Computed values

## AsGaInSb [P4mm], -0.75% isotropic strain within the (001) plane
DFT-LDA results
V/N: 24.5 Å^3/atom

## Al₂GaInSb₄ [I4̄]
r²SCAN results
remark: without LO-TO splitting
top zone-centre optical mode: 321 cm⁻¹

## Co₂Ta [Cmmm]
HSE results
heat of formation: 0.19 eV atom⁻¹

## LiNiSi₂Y [I4̄m2]
GGA-PBEsol results
calculated bandgap energy: 0.00 eV

## B₄P₃Sb [P3m1]
r²SCAN results
calculated bandgap energy: 0.18 eV

## Hf₂Ir₃Sc [P4/mmm]
PET-OMAD-S (machine-learned potential) results
V/N: 16.8 Å^3/atom

## AlIn₃NP₃ [Cm], [100]–[010] shear strain: +1.2%
GFN1-xTB (tight binding) results
lowest Γ-point phonon frequency excluding acoustic modes (imaginary reported as negative): 44.44 cm⁻¹

## CdAu2Sn [Fm-3m]
HISS+SOC results
remark: without LO-TO splitting
top zone-centre optical mode: 98 cm⁻¹

## MgCd3O4 [P-43m], +0.75% uniaxial strain along [110]
GGA-PBEsol results
strain energy per atom: 0.158 meV/atom
σ (uniaxial, tension positive): 0.454 GPa

## S₅TeY₄ [C2/m]
HSE results
remark: doubtful
electron effective mass m*: 0.35 m₀

## D022 vanadium trialuminide, uniaxially strained by -1.6% along [100]
MACE-MPA-0 (machine-learned potential) results
V/N: 14.2 Å^3/atom

## CrPt2Ni [P4/mmm]
r²SCAN results
V/N: 13.7 Å^3/atom